{"compound": "Cl-covered AlN(10-10) at a coverage of 13.0 Cl atoms/nm², starting from the clean surface", "system": "reaction Cl(g) → Cl(surface), cell area 0.93 nm²", "method": "r2SCAN+rVV10", "remark": "not checked against measurements; a rebuilt layer, which a real surface needn't reach", "mean reaction energy (from zero up to this coverage) [eV]": -2.73}
{"compound": "OH-terminated α-cristobalite SiO2(101) with 4.9 single Si-OH groups per nm²", "system": "band of the Hf-Cl stretch of Cl bonded to Hf (one mode per cell) at the reacting site after the step Zr-O-H* + HfCl4 → Zr-O-HfCl3* + HCl (earlier: ZrCl4 binds at O-H and loses Cl as HCl, then H2O replaces the grafted group's Cl with OH, releasing HCl (three times)), simulation cell of 1.6 nm²", "method": "PBEsol", "remark": "such values missed their lab check in r2SCAN+rVV10; the product may have lower forms; less sure, as it couples to atoms that were held", "harmonic wavenumber [cm-1]": 323}
{"compound": "otherwise H-covered Si(110)", "system": "band of the bend of SiH bonded to three Si (4 modes per cell) beside the reacting site before the step Ge2H6(g) → GeH3* + GeH3* (at two bonded surface atoms (bare Si and bare Ge)), 1.3 nm² cell", "method": "PBEsol", "remark": "not checked against measurements; rough, from few k-points", "infrared intensity (per cell, summed over both in-plane directions) [km/mol]": 1100}
{"compound": "reactant complex of the gas-phase reaction Ru(C2H5)Cp(CO)2 + HOSiH2OSiH2OH → Ru(OSiH2OSiH2OH)Cp(CO)2 + C2H6", "system": "singlet; path: proton relay through the neighboring OH; second reactant: a molecular model of a pair of neighbouring silanols; surface modeled: silica", "method": "PW6B95-D3(BJ)//ωB97X-D3(BJ)", "remark": "not checked against measurements", "enthalpy at 298 K relative to the separated reactants [kJ/mol]": -28.4}